Calculated properties

Crystal  Space group  Method  Result
rhombohedral BaSrTl2I6  R3  DFT (r2SCAN)  shear modulus (Hill average) 3.46 GPa; Young's modulus (Hill average) 9.62 GPa; elastic constant C11 20.20 GPa; elastic constant C12 14.42 GPa; elastic constant C13 12.72 GPa; elastic constant C33 15.65 GPa
monoclinic Hf5ZrCo2  Cm  SevenNet-l3i5 (machine-learned potential)  shear modulus (Hill average) 23.57 GPa; Young's modulus (Hill average) 66.29 GPa; highest zone-centre vibration of the computed cell 173.5 cm⁻¹; energy of mixing from Zr3Co and Hf3Co in the Cmcm structure 0.718 meV/atom; Poisson's ratio (Hill average) 0.406; longitudinal speed of sound in a polycrystal 3.557 km/s
Sc9Al3O2  P-3m1  MACE-MPA-0 (machine-learned potential)  shear modulus (Hill average) 49.12 GPa; Young's modulus (Hill average) 121.1 GPa; elastic constant C11 150.8 GPa; elastic constant C12 41.45 GPa; elastic constant C13 33.50 GPa; elastic constant C33 160.8 GPa
tetragonal Cs2MgI4  I4/mmm  MACE-MPA-0 (machine-learned potential)  shear modulus (Hill average) 6.99 GPa; Young's modulus (Hill average) 17.98 GPa; elastic constant C11 25.70 GPa; elastic constant C12 7.08 GPa; elastic constant C13 8.62 GPa; elastic constant C33 26.58 GPa
rhombohedral FrLuS2  R-3m  HISS  shear modulus (Hill average) 30.05 GPa; Young's modulus (Hill average) 74.70 GPa; elastic constant C11 91.44 GPa; elastic constant C12 24.74 GPa; elastic constant C13 25.59 GPa; elastic constant C33 101.9 GPa
MgHfPtZn  F-43m  PET-OMAD-S (machine-learned potential)  shear modulus (Hill average) 48.63 GPa; Young's modulus (Hill average) 129.8 GPa; elastic constant C11 164.7 GPa; elastic constant C12 114.5 GPa; elastic constant C44 75.58 GPa; Poisson's ratio (Hill average) 0.335
tetragonal Ti2PtGe2  P4/mbm  PET-MAD-S 1.6 (machine-learned potential)  shear modulus (Hill average) 67.36 GPa; Young's modulus (Hill average) 174.3 GPa; elastic constant C11 243.9 GPa; elastic constant C12 117.3 GPa; elastic constant C13 106.8 GPa; elastic constant C33 157.1 GPa
monoclinic Pd2Ge2SeS  P21  PET-OMat-S (machine-learned potential)  shear modulus (Hill average) 46.75 GPa; Young's modulus (Hill average) 121.4 GPa; highest zone-centre vibration of the computed cell 302.2 cm⁻¹; energy of mixing from PdGeS and PdGeSe in the Pca21 structure 8.049 meV/atom; Poisson's ratio (Hill average) 0.298; longitudinal speed of sound in a polycrystal 4.802 km/s
rhombohedral CdInSbSe  R3m  PET-OMat-S (machine-learned potential)  shear modulus (Hill average) 16.70 GPa; Young's modulus (Hill average) 43.61 GPa; elastic constant C11 64.11 GPa; elastic constant C12 25.79 GPa; elastic constant C13 21.70 GPa; elastic constant C33 69.92 GPa
trigonal HgZn2S3  P3m1  PET-OMat-S+D3(BJ) (machine-learned potential)  shear modulus (Hill average) 25.90 GPa; Young's modulus (Hill average) 68.93 GPa; elastic constant C11 104.0 GPa; elastic constant C12 46.57 GPa; elastic constant C13 46.28 GPa; elastic constant C33 126.8 GPa
Ba2CaMgGe2  Pmc21  PET-OMAD-S (machine-learned potential)  shear modulus (Hill average) 21.16 GPa; Young's modulus (Hill average) 52.09 GPa; highest zone-centre vibration of the computed cell 204.1 cm⁻¹; energy of mixing from BaCaGe and BaMgGe in the Pnma structure 5.727 meV/atom; Poisson's ratio (Hill average) 0.231; longitudinal speed of sound in a polycrystal 3.663 km/s
monoclinic Ni2Sn2Sb  P21/m  PET-OMat-S (machine-learned potential)  shear modulus (Hill average) 27.39 GPa; Young's modulus (Hill average) 73.92 GPa; Poisson's ratio (Hill average) 0.349; longitudinal speed of sound in a polycrystal 3.810 km/s; transverse speed of sound in a polycrystal 1.834 km/s; elastic Debye temperature 228.3 K
monoclinic HfZr7Fe2Ni2As4  Cm  PET-OMat-S (machine-learned potential)  shear modulus (Hill average) 65.74 GPa; Young's modulus (Hill average) 169.5 GPa; highest zone-centre vibration of the computed cell 265.8 cm⁻¹; energy of mixing from Zr4FeNiAs2 and Hf4FeNiAs2 in the Pm structure -2.384 meV/atom; Poisson's ratio (Hill average) 0.289; longitudinal speed of sound in a polycrystal 5.309 km/s
rhombohedral SnGe4S2Se3  R3m  DFT-PBEsol  shear modulus (Hill average) 32.11 GPa; Young's modulus (Hill average) 79.08 GPa; elastic constant C11 112.1 GPa; elastic constant C12 25.41 GPa; elastic constant C13 32.19 GPa; elastic constant C33 57.00 GPa
rhombohedral HfTa2MoC3  R3m  SevenNet-l3i5 (machine-learned potential)  shear modulus (Hill average) 89.13 GPa; Young's modulus (Hill average) 237.7 GPa; elastic constant C11 372.9 GPa; elastic constant C12 189.7 GPa; elastic constant C13 165.4 GPa; elastic constant C33 354.3 GPa
monoclinic Hg3Zn3Se2S2Te2  Cm  Stillinger-Weber (force field)  shear modulus (Hill average) 24.77 GPa; Young's modulus (Hill average) 65.92 GPa; highest zone-centre vibration of the computed cell 412.6 cm⁻¹; energy of mixing from Hg3Zn3Se4Te2 and Hg3Zn3S4Te2 in the Cm structure -4.802 meV/atom; Poisson's ratio (Hill average) 0.331; longitudinal speed of sound in a polycrystal 3.812 km/s
hexagonal CaPt3PdB  P6/mmm  PET-OMat-S (machine-learned potential)  shear modulus (Hill average) 58.05 GPa; Young's modulus (Hill average) 154.2 GPa; elastic constant C11 238.5 GPa; elastic constant C12 99.65 GPa; elastic constant C13 100.9 GPa; elastic constant C33 267.3 GPa
rhombohedral BeCd2ZnS4  R3m  PET-OMat-S (machine-learned potential)  shear modulus (Hill average) 22.94 GPa; Young's modulus (Hill average) 61.21 GPa; elastic constant C11 86.72 GPa; elastic constant C12 44.16 GPa; elastic constant C13 41.87 GPa; elastic constant C33 133.5 GPa
orthorhombic SrCaCo4B4  F222  MACE-MPA-0 (machine-learned potential)  shear modulus (Hill average) 56.30 GPa; Young's modulus (Hill average) 148.2 GPa; highest zone-centre vibration of the computed cell 630.0 cm⁻¹; Poisson's ratio (Hill average) 0.316; longitudinal speed of sound in a polycrystal 6.289 km/s; transverse speed of sound in a polycrystal 3.264 km/s
monoclinic CoNiCu3  Cm  PET-OMat-S (machine-learned potential)  shear modulus (Hill average) 68.05 GPa; Young's modulus (Hill average) 179.5 GPa; Poisson's ratio (Hill average) 0.319; longitudinal speed of sound in a polycrystal 5.324 km/s; transverse speed of sound in a polycrystal 2.745 km/s; elastic Debye temperature 407.4 K
SrZnRhSn2  P4/nmm  MACE-MPA-0 (machine-learned potential)  shear modulus (Hill average) 17.36 GPa; Young's modulus (Hill average) 47.30 GPa; elastic constant C11 77.83 GPa; elastic constant C12 31.99 GPa; elastic constant C13 56.53 GPa; elastic constant C33 93.62 GPa
InAl3Ga2PAs5  Cm  GFN1-xTB (tight binding)  shear modulus (Hill average) 26.33 GPa; Young's modulus (Hill average) 69.47 GPa; highest zone-centre vibration of the computed cell 393.4 cm⁻¹; energy of mixing from InAl5PAs5 and InGa5PAs5 in the Cm structure -25.86 meV/atom; Poisson's ratio (Hill average) 0.319; Vickers hardness (empirical estimate) 3.976 GPa
tetragonal Hf4FeSi  P4/mcc  SevenNet-l3i5 (machine-learned potential)  shear modulus (Hill average) 24.47 GPa; Young's modulus (Hill average) 69.34 GPa; elastic constant C11 177.1 GPa; elastic constant C12 126.5 GPa; elastic constant C13 125.3 GPa; elastic constant C33 150.1 GPa
monoclinic PdCoNiAuIn6  Pm  PET-OMat-S (machine-learned potential)  shear modulus (Hill average) 33.65 GPa; Young's modulus (Hill average) 89.01 GPa; highest zone-centre vibration of the computed cell 190.2 cm⁻¹; Poisson's ratio (Hill average) 0.323; longitudinal speed of sound in a polycrystal 3.732 km/s; transverse speed of sound in a polycrystal 1.909 km/s